Computed values

gaseous CrCp(NH2)⁻, sextet, anion of: amido(cyclopentadienyl)chromium by ωB97X-D3(BJ) -> minimum center–ligand bond length r(Cr–C) 2.421 Å, center-to-ligand d$_{max}$(Cr–C) 2.750 Å, internuclear separation R(Cr–N) 2.014 Å, Cp(centroid)–Cr–N 145 °